- low quartz (silicon(IV) oxide), Na interstitial (Na_i), charge 0, spin 1/2, about C1 symmetry, nucleus: O with 2 Si at 1.60 to 1.61 Å, 3.73 Å from the atom with the most spin: HSE06 (remark: this charge is never the stable one) principal ¹⁷O hyperfine value (smallest in size) -9.98 MHz, principal ¹⁷O hyperfine value (middle in size) -10.0 MHz, principal ¹⁷O hyperfine value (largest in size) -13.0 MHz, core-polarization part of the isotropic ¹⁷O hyperfine coupling 0.43 MHz
- m-hafnium(IV) oxide, Si replacing Hf paired with an O interstitial (Si_Hf–O_i), charge -1, spin 1/2, about C1 symmetry, nucleus: O with 1 Si at 1.63 Å and 1 Hf at 2.23 Å, part of the defect, 1.98 Å from the atom with the most spin: HSE06 (remark: this charge is never the stable one) principal ¹⁷O hyperfine value (smallest in size) -12.5 MHz, principal ¹⁷O hyperfine value (middle in size) -14.4 MHz, principal ¹⁷O hyperfine value (largest in size) -250 MHz, core-polarization part of the isotropic ¹⁷O hyperfine coupling 66.8 MHz